With CCSD(T)//PBE0-D3(BJ), we obtain for the gas-phase reaction Nb(OMe)5 + H2O → Nb(OH)(OMe)4 + MeOH (remark: not checked against measurements) a 298 K reaction enthalpy of 8.8 kJ/mol.
With HSE06 ΔSCF on r2SCAN geometries, we obtain for a Zn atom (neighbours O at 1.86, 1.87 and 1.89 Å; nearest metal Ga at 2.75 Å; 2.62 Å from the defect) at an O vacancy (charge +2; the missing O was bonded to 1 In and 2 Zn; nearest metals Zn at 2.6 Å, Zn at 2.7 Å, In at 3.1 Å, Zn at 3.5 Å and Ga at 3.6 Å) in amorphous InGaZnO4 cooled from the melt at 270 K/ps (remark: not checked against measurements; a learned potential made the glass; includes a lasting rearrangement of the glass; without the cell's charged background, about 0.2 eV higher per unit of positive charge) a Zn 2p core-level binding energy shift relative to the Zn average in the defect-free film of 0.67 eV.
Calculations on the band of the rock of CH3 bonded to N (mixed with the antisymmetric deformation of CH3 bonded to N; the highest in wavenumber of 3 such; 3 modes per cell) at the reacting site after the step Ge-H* + Hf(NMe2)4 → Ge-Hf(NMe2)3* + HNMe2 on Ge(100)-(2×1), with one H on each dimer atom (1.3 nm² cell) with DFT (PBEsol) (remark: not checked against measurements; the product may have lower forms) yield an IIR per cell (E ⊥ surface) of 19 km/mol.
With DFT (PBEsol), we obtain for a free-standing 0.46 nm diameter [2-1-10] nanowire of Co (P63/mmc) (4 atoms per repeat, 300 K, current along the wire) (remark: not checked against measurements) a G_ball of 4.36 G₀, a ballistic Landauer conductance per cross-sectional area G/A of 2.01 ×10¹⁵ S/m², a (G_bal/A)/(G_bal/A)_bulk of 1.80, a σ/σ_bulk in the constant relaxation time approximation with τ = τ_bulk of 1.83 and a majority-spin fraction of the ballistic conductance of 34 %.
Calculations on the ligand-exchange equilibrium [Ru(H2O)6]³⁺ + C6H8N3O2⁻ ⇄ [Ru(C6H8N3O2)(H2O)3]²⁺ + 3 H2O in aqueous medium (ligand, in any protonation state: L-histidinate) with PBE0-D3(BJ)/SMD//B3LYP-D4 with no outer waters (remark: the same calculation in ωB97M-V/SMD missed its lab check; the method's mean absolute error on like measurements is 8.8 log units) yield a log10 of the stability constant at 25 °C of 45.9.
Calculations on the reaction [CHO2]* + Ru(tmm)(CO)3 → [CHO2]Ru(tmm)(CO)2* + CO (Ru(tmm)(CO)3 = tricarbonyl(trimethylenemethane)ruthenium) at a full inhibitor layer of HCOOH (bound by HCOOH → CHO2* + ½ H2; 5.6 per nm²) on pristine TiN(100) (1.78 nm² cell, gas at 10 Pa) with transition-state theory on optB88-vdW//r2SCAN+rVV10 (remark: not checked against measurements; from a constrained structure, not a true saddle; with estimated vibrations) yield an Arrhenius parameter Ea for the rate constant from the adsorbed state at 250 °C of 2.28 eV, a log k (base 10, k in s⁻¹) for the surface reaction from the adsorbed state at 250 °C of -8.8, a base-10 logarithm of the reverse rate coefficient in s⁻¹ at 250 °C of 8.8 and a log10 of the probability of reaction per gas-surface collision at 250 °C of -21.1.
Calculations on the gas-phase reaction e + CClI2 → CClI + I⁺ + 2e with B2GP-PLYP-D3(BJ)//ωB97X-D3(BJ) (remark: not checked against measurements) yield a thermochemical threshold at 0 K of 12.14 eV.
With r2SCAN+rVV10, we obtain for adsorbed H2O on amorphous Ta2O5 at an OH coverage of 4.7 groups per nm² (coverage 0.79 per nm², intact) (remark: not checked against measurements; one small patch, and a learned potential made the glass; the surface is metastable, as it has a lower form) an adsorption energy E_ads (negative = exothermic) of -0.82 eV.
Calculations on an O atom (bonded to 1 In, 2 Ga and 1 Zn; 3.03 Å from the defect) at interstitial H (charge +1; as a hydroxyl; nearest metals Zn at 2.5 Å, Zn at 2.5 Å, In at 2.5 Å, Ga at 2.8 Å and Ga at 2.8 Å) in amorphous In-Ga-Zn-O (In:Ga:Zn = 4:2:3) with HSE06 on r2SCAN geometries (remark: such values missed their lab check; a learned potential made the glass) yield a ¹⁷O C_Q of 2.87 MHz.
Calculations on Al-doped polar orthorhombic HfO2 (Pca2₁) with Al on 12.5% of cation sites and charge-compensating vacancies on 3.12% of O sites (stress-free, one quasi-random Hf28Al4O62 cell, uniform polarization reversal with oxygen crossing the cation planes, through Pbcm) with r2SCAN+rVV10 (remark: a more distorted form of the stress-free polar phase is lower) yield a mean anion shift relative to the cation sublattice of 0.865 angstrom and an effective charge of an anion over its travel of -2.03 e.
Calculations on an isolated system of one neutral aluminum atom and one neutral phosphorus atom (lowest electronic state found, spin-unrestricted) with scalar-relativistic CCSD(T) (remark: unlike r2SCAN's) yield a net number of unpaired electrons at 0.125 Å of 2 and a net number of unpaired electrons at 0.4 Å of 2.
Calculations on a freestanding [100]-oriented nanowire, 1.47 nm in diameter, of RuAl (Pm-3m) (38 atoms per repeat, as Al19Ru19, 300 K, current along the wire) with RPBE on rescaled r2SCAN geometries (remark: not checked against measurements; functionals differ widely on its moments; the k-mesh may miscount a channel; another spin state competes) yield a ballistic conductance Gb with EF shifted by -0.2 eV of 24.6 G₀, a ballistic conductance Gb with EF shifted by -0.1 eV of 23.8 G₀, a ballistic conductance Gb with EF shifted by +0.1 eV of 22.4 G₀ and a ballistic conductance Gb with EF shifted by +0.2 eV of 21.2 G₀.
With PBEsol ΔSCF on HSE06 geometries, we obtain for an O atom (bonded to 1 Si at 1.62 Å and 2 Y at 2.24 to 2.64 Å; 1.0 Å into the amorphous Y2O3 from the interface) in a stack of a-Y2O3/a-SiO2 stack (remark: atoms' shifts narrowly missed their lab check; one small model of the interface) an O 1s chemical shift from the average binding energy in the bulk-like region of the amorphous Y2O3 of 0.92 eV, an initial-state O 1s CLS (vs. a-Y2O3 interior average) of 0.25 eV and a screening contribution to the O 1s binding energy shift relative to the average in the amorphous Y2O3 interior of 0.67 eV.
Calculations on the gas-phase ion-pair formation e⁻ + Ga(C5Me5)Me → Ga(C5Me5)⁺ + CH3⁻ + e⁻ with B2GP-PLYP-D3(BJ)//ωB97X-D3(BJ) (remark: not checked against measurements; a structure keeps a stray imaginary mode) yield a thermochemical threshold at 0 K of 7.54 eV.
Calculations on an interstitial N2 molecule in a-InGaZnO of composition In:Ga:Zn = 3:2:1 (mean over sites beside voids, Fermi level at the conduction band minimum, against N2 gas) with DFT (r2SCAN) (remark: a learned potential made the glass; not checked against measurements; without dispersion) yield a formation energy in charge state 0 of 1.17 eV.
With RPBE, we obtain for the P–H complex (P_Se–H_i) in 2H-WSe2 (P6_3/mmc) (2H polytype, at the measured lattice, charge 0, C3v symmetry) a length of the defect's P-H bond of 1.415 angstrom.
With DFT (PBEsol), we obtain for the band of the O-H stretch of hydrogen-bonded OH bonded to two Hf (the 2nd highest in wavenumber of 3 such; one mode per cell) at the reacting site after the step (O)2HfCl2* + H2O → (O)2HfCl(OH)* + HCl (earlier: HfCl4 binds at O-H and loses Cl as HCl, then the grafted group loses Cl as HCl to another O-H) on hydroxylated monoclinic HfO2(-111), with 2.3 terminal OH and 2.3 bridging OH per nm² (1.3 nm² cell) (remark: the product may have lower forms) an average bond length for the stretching mode of 1.031 angstrom.
Calculations on a single S adatom on bare θ-TaN(0001), ending in Ta with r2SCAN+rVV10 (remark: this method missed its lab check on barriers; the slab's magnetism may be an artefact) yield a minimum activation energy for surface diffusion by hopping of 0.705 eV.
With HSE06-D3(BJ)//r2SCAN+rVV10, we obtain for the reaction Al* + 3 F* + 3 Zn(C2H5)2(g) → Al vacancy + Al(C2H5)3(g) + 3 ZnF(C2H5)(g) at a top Al atom (originally bonded to 5 F) on alpha-AlF3 (01-12), 5-fold coordinated site (1.92 nm² cell) (remark: r2SCAN+rVV10 missed its lab check on which materials etch) an overall reaction energy per removed atom of 7.45 eV.
Calculations on the reaction Mo(PhEt)2 → Mo(PhEt)* + PhEt (Mo(PhEt)2 = bis(ethylbenzene)molybdenum) on (3 NH2 + 1 NH3) per 4 top Al atoms on AlN(0001) (1.00 nm² cell, gas at 10 Pa) with transition-state theory on optB88-vdW//r2SCAN+rVV10 (remark: r2SCAN+rVV10 missed its lab check on sticking probabilities; a lower path may exist; from a constrained structure, not a true saddle; the polar slab has an unscreened field; with estimated vibrations) yield an Arrhenius parameter Ea for the rate constant from the adsorbed state at 250 °C of 1.49 eV and a log k (base 10, k in s⁻¹) for the surface reaction from the adsorbed state at 250 °C of -3.3.
With a mean-field microkinetic model on RPBE//rev-vdW-DF2 (worse than guessing on published processes), we obtain for thermally activated (plasma-free) ALD of CoSi2 on CoSi2(111) with Si termination, half-cycles in the order Co(CO)3(NO), SiH3Cl (doses: 10 Pa for 2 s then 100 Pa for 10 s, with 5 s purges) (remark: this model missed its lab check; the model has no sink for the precursor's carbon, so any that stays limits growth; saturation is unsure, as dense layers rebuild the surface; no growth of CoSi2; that may be false, as this functional puts deposition too far uphill; not yet steady) a net Co atom uptake per ALD cycle at 300 °C of 0.00 atoms/nm² and a net Si atom uptake per ALD cycle at 300 °C of 0.029 atoms/nm².
Calculations on a Zn atom (bonded to 4 O; 3.55 Å from the defect) at an O vacancy holding one H (charge +1; as H on metal; the missing O was bonded to 3 In; nearest metals In at 2.1 Å, In at 2.2 Å, In at 2.9 Å, In at 3.5 Å and Zn at 3.6 Å) in amorphous In-Zn oxide (In:Zn = 1:5) with DFT (r2SCAN) (remark: such values missed their lab check; a learned potential made the glass) yield a nuclear quadrupole coupling constant C_Q of ⁶⁷Zn of 24.7 MHz and a η (EFG) of 0.52.
Calculations on an H atom (neighbours Ga at 1.57 Å (which has 3 O), Ga at 2.10 Å (4 O); nearest O at 2.46 and 2.71 Å) at interstitial H (charge -1; as H on metal; nearest metals Ga at 1.6 Å, Ga at 2.1 Å, Ga at 3.0 Å, Ga at 3.1 Å and Zn at 3.3 Å) in amorphous Ga-Zn oxide (Ga:Zn = 5:1) with LAK on r2SCAN geometries (remark: such values missed their lab check, which had only other elements; a learned potential made the glass; usually not the lowest form at this charge; includes a lasting rearrangement of the glass) yield a nuclear quadrupole coupling constant C_Q of ²H of 0.076 MHz and a η (EFG) of 0.25.
With rev-vdW-DF2, we obtain for an antiparallel bilayer of WS2 on MoS2 in AbA AcA stacking (sites lettered from the bottom, anions in capitals, strained to a common lattice) (remark: not checked against measurements; sensitive to the choice of valence shells) a total energy minus that of the AbA BaB stacking sequence of 68.48 meV per unit cell and a vertical distance between the nearest atomic planes of adjacent layers of 3.606 angstrom.
With r2SCAN-D4//ωB97X-D3(BJ), we obtain for the gas-phase dissociation SbMe → Sb + CH3 (remark: not checked against measurements) a bond strength (BDE, 0 K) of 1.99 eV.
Calculations on tetrakis(dimethylamido)hafnium adsorbed on a full inhibitor layer of acetic acid (bound by AcOH + OH* → C2H3O2* + H2O; 5.6 per nm²) on Cu2O(100) with 5.6×10¹⁴ cm⁻² bridging OH (copper native oxide model) (1.43 nm² cell) with HSE06-D3(BJ)//r2SCAN+rVV10 (remark: not checked against measurements) yield an energy of molecular adsorption, with negative values meaning bound of -0.33 eV.
Calculations on the reaction Mo(CH2CHCH2)(Cp)* → Mo(Cp)* + CH2CHCH2* on Mo(111) with harmonic transition-state theory on r2SCAN+rVV10//rev-vdW-DF2 (remark: the same calculation in rev-vdW-DF2 missed its lab check on barriers; the barrier may be too low, as DFT didn't follow the whole path) yield a log10 of the forward rate constant in s⁻¹ at 200 °C of 10.8, a log10 of the forward rate constant in s⁻¹ at 300 °C of 11.1, a log10 of the forward rate constant in s⁻¹ at 400 °C of 11.4 and a log10 kb (s⁻¹ per site, unit coverages) at 300 °C of 5.6.
Calculations on dissociative electron capture by gaseous CrOCl2 to give CrCl2 + O⁻ with B2GP-PLYP-D3(BJ)//ωB97X-D3(BJ) (remark: not checked against measurements; spin-contaminated) yield a thermochemical threshold at 0 K of 3.42 eV.
With PBE0-D3(BJ)/SMD//B3LYP-D4, we obtain for the reaction of NH2OH, via its O atom, with the SiO2 cluster model Si(OH)F2-OSiH3 that breaks the Si–O bond in aqueous solution (3 further explicit waters, etchant at 1 mol/L, associative path) (remark: this method missed its lab check) a ΔG(INT3, adduct) vs. separated reactants at 25 °C of 53.9 kJ/mol, a Gibbs free energy of the fourth transition state (Si-O bond cleavage) relative to the separated reactants at 25 °C of 56.3 kJ/mol and a relative Gibbs energy of the post-reaction complex (25 °C, separated reactants as zero) of 10.8 kJ/mol.
Calculations on the aqueous cleavage of the Al-O bond of Al(OH)2(H2O)-OAl(OH)2(H2O) (a cluster model of Al2O3) by water (3 further explicit waters, in pure water, hydrolysis) with DLPNO-CCSD(T)/CBS//B3LYP-D4 plus ωB97M-V/SMD solvation (remark: this method missed its lab check; the metal has fewer neighbors than in many solids, so may react far more easily than its film; the metal may hold too few waters; ωB97M-V's barriers on metals are below measured ones; forms with a further bridge, which can be much lower, were left out) yield a ΔG‡ at 25 °C (maximum rise in G from the reactants or any prior minimum) of 38.4 kJ/mol and a log10(k_Eyring/s⁻¹) per bond at 25 °C in pure water of 6.1.
Calculations on β-Ga2O3 (C2/m) with substitutional S_O at a concentration of 3.2×10²¹ cm⁻³ (5.56% of O sites) (periodic array of neutral dopants, site beside 3 Ga (1 of them tetrahedral), at the undoped r2SCAN lattice, no spin-orbit coupling) with DFT (r2SCAN) (remark: not checked against measurements; the valence band edge is ill-defined) yield a calculated mean energy of the lowest impurity band in the gap (above the valence band edge) of 0.27 eV, a calculated bottom of the lowest impurity band in the gap (above the valence band edge) of 0.07 eV, a calculated top of the lowest impurity band in the gap (above the valence band edge) of 0.45 eV, a filling of the lowest impurity band in the gap of 100 %, a share on S of the lowest impurity band in the gap of 29 % and a share on S's neighbors of the lowest impurity band in the gap of 9 %.
With HSE06 on r2SCAN geometries, we obtain for an In atom (neighbours O at 2.08, 2.14, 2.26, 2.33 and 2.41 Å; H at 1.78 Å; nearest metal Ga at 2.92 Å; 1.78 Å from the defect) at interstitial H (charge -1; as H on metal; nearest metals In at 1.8 Å, Ga at 2.1 Å, In at 2.3 Å, Ga at 3.3 Å and In at 3.4 Å) in a-InGaO (In:Ga = 1:1) (remark: such values missed their lab check, which had only other elements; a learned potential made the glass; usually not the lowest form at this charge) a nuclear quadrupole interaction constant C_Q(¹¹⁵In) of 345 MHz and a η (EFG) of 0.53.